Calculations on the gas-phase dissociative electron attachment e⁻ + GaH3(NMe3) → GaH3⁻ + NMe3 with CCSD(T)//ωB97X-D3(BJ) (remark: not checked against measurements) yield a thermochemical onset at 0 K of 0.86 eV.

Calculations on the aqueous Ge(SiH₃)F₂-SiH₃ + OH⁻ reaction (Ge–Si cleavage, SiGe cluster model) (3 further explicit waters, etchant at 1 mol/L, associative path) with PBE0-D3(BJ)/SMD//B3LYP-D4 (remark: this method missed its lab check) yield a reactant-complex free energy at 25 °C, referenced to the free reactants of 28.7 kJ/mol, a Gibbs free energy change for forming the intermediate adduct from the separated reactants at 25 °C of -35.2 kJ/mol, a Gibbs free energy of TS2 (Ge–Si bond cleavage with H transfer) relative to the separated reactants at 25 °C of 73.4 kJ/mol and a ΔG of the product complex vs. separated reactants (25 °C) of -57.2 kJ/mol.

With ωB97X-D3(BJ), we obtain for gaseous Zr(NH2)2(NMe2) (name: diamido(dimethylamido)zirconium) an E_ZPE of 3.534 eV.

Calculations on one V atom on free-standing graphene with a six-atom hole (one ring) (where it lands, in a periodic sheet of 66 atoms) with r2SCAN+rVV10 yield a WF, atom side of 4.86 eV.

Calculations on an isolated neutral Na–Ag atom pair (lowest electronic state found, head-on collision, by centre-of-mass energy) with scalar-relativistic Hartree-Fock (remark: not checked against measurements) yield a distance of closest approach at 1 eV of 2.056 Å, a distance of closest approach at 3 eV of 1.818 Å, a distance of closest approach at 10 eV of 1.521 Å, a distance of closest approach at 30 eV of 1.258 Å, a distance of closest approach at 100 eV of 0.981 Å and a distance of closest approach at 300 eV of 0.729 Å.

Calculations on Ge solute substituting for Mo at the edge dislocation with Burgers vector 1/2⟨111⟩ in Mo (molybdenum) (Im3̄m, #229) (Burgers vector 1/2⟨111⟩, line along ⟨112⟩, glide plane (110), one defect per 7.7 Å of line) with RPBE on PBEsol geometries (remark: the same calculation in r2SCAN missed its lab check in other metals) yield a defect–dislocation interaction energy, with attraction counted as positive of 0.87 eV.

With HSE06 on r2SCAN geometries, we obtain for an O atom (bonded to 1 In and 3 Ga; 3.34 Å from the defect) at interstitial H (charge +1; as a hydroxyl; nearest metals Ga at 2.3 Å, Zn at 2.4 Å, Ga at 2.5 Å, Ga at 2.9 Å and In at 3.3 Å) in amorphous In-Ga-Zn-O (In:Ga:Zn = 2:1:2) (remark: such values missed their lab check; a learned potential made the glass; includes a lasting rearrangement of the glass) a NQCC C_Q for ¹⁷O of -2.32 MHz.

With ωB97M-V//ωB97X-D3(BJ), we obtain for gaseous Mo(CO)2(PF3)⁺ (doublet, cation of: dicarbonyl(trifluorophosphine)molybdenum) an electronic spin-state splitting E_quartet − E_doublet of 0.18 eV.

With PBE0-D3(BJ), we obtain for the gas-phase reaction [GaF3]2 → 2 GaF3 a ΔH_diss at 298 K of 160.0 kJ/mol and a ΔS(298 K, 1 bar) for the reaction of 166 J/(mol K).

Calculations on the basal 90° Shockley partial in SiC (P63mc) (4H polytype, Burgers vector 1/3⟨1-100⟩, line along ⟨11-20⟩, glide plane (0001), core structure: glide set, with the double-period reconstruction, dipole array with cores 19 Å apart) with r²SCAN (remark: not checked against measurements) yield a min. bond angle (Si core) of 94 deg, a max. bond angle, Si dislocation core of 134 deg, a lowest Voronoi volume change per atom with respect to the bulk, Si core of -5.3 % and a max[(V_Voronoi − V_bulk)/V_bulk] over atoms at the Si core of 14.5 %.

With rev-vdW-DF2, we obtain for substitutional Si at a lattice site 0.8 Å below the stepped Ru(101̄5) surface a Si height above the topmost atoms of the clean surface of -0.76 Å, an off-site displacement of Si of 0.11 Å, a shortest Si–Ru distance of 2.56 Å, a q_Bader(Si) of 0.34 e and a largest host-lattice atomic displacement u_max of 0.12 Å.

With ωB97M-V//ωB97X-D3(BJ), we obtain for gas-phase cleavage of the parent ion InHFCl⁺ into the fragment ion InHF⁺ and atomic Cl (remark: not checked against measurements) a dissociation energy at 0 K of 0.63 eV.